First-principles data

amorphous InGaZnO4 of low density (4.75 g/cm³), Zn atom (bonded to 4 O at 1.85 to 2.18 Å), defect-free, quenched sample 3
functional: LAK on r2SCAN geometries
remark: such values missed their lab check; a learned potential made the glass
zinc-67 quadrupolar coupling C_Q: -35.2 MHz